Simulation summary

formula & space group & functional & result \\
\hline
B$_3$Os$_2$ & P6$_3$/mmc, #194 & r²SCAN & interband ε2 (0.5 eV) 17; interband ε2 (0.75 eV) 21; interband ε2 (1 eV) 16; interband ε2 (1.25 eV) 13; interband ε2 (1.5 eV) 13; interband ε2 (2 eV) 9.9 \\
MnRh$_2$Zn & Fm$\bar{3}$m, #225 & r²SCAN & shear modulus 83.5 GPa; Young's modulus 218 GPa; Poisson ratio 0.31; density 10 g/cm³; hydrostatic bulk modulus 187 GPa; universal anisotropy index 1.2 \\
AuRh$_2$Y$_2$ & P4/mbm, #127 & r²SCAN & width of hyperbolic range 0.00 eV; mean interband ε2 from 800 to 2500 nm 26 \\
C$_6$N$_9$Nd & Cmcm, #63 & r²SCAN & elastic constant (C11) 146 GPa; elastic constant (C12) 32.1 GPa; elastic constant (C13) 38.3 GPa; elastic constant (C22) 39.5 GPa; elastic constant (C23) 9.7 GPa; elastic constant (C33) 36.3 GPa \\